Simulation summary

| formula | space group | system | method | remark | result |
|---|---|---|---|---|---|
| 4H-silicon carbide | - | O_i-H_i, 4H polytype, charge 0, spin 1/2, about C1 symmetry, nucleus: C with 4 Si at 1.89 Å, 3.62 Å from the atom with the most spin | HSE06 | this charge is never the stable one | A_iso(¹³C) 30.7 MHz; dipolar ¹³C hyperfine coupling constant T (A∥ = a_iso + 2T) 0.18 MHz; net spin within the atom's Voronoi cell 0.005 electrons; spin-up minus spin-down s occupation in the atom's PAW sphere 0.004 electrons |
| carbon (C) | #227 | point defect V_C, charge -1, spin 3/2, about Td symmetry, nucleus: C with 3 C at 1.50 Å, with the most spin, mean of 4 alike | HSE06 | - | A_iso(¹³C) 94.5 MHz; dipolar ¹³C hyperfine coupling constant T (A∥ = a_iso + 2T) 21.0 MHz; net spin within the atom's Voronoi cell 0.590 electrons; spin-up minus spin-down s occupation in the atom's PAW sphere 0.049 electrons; site-projected net spin of p character (PAW sphere) 0.344 electrons |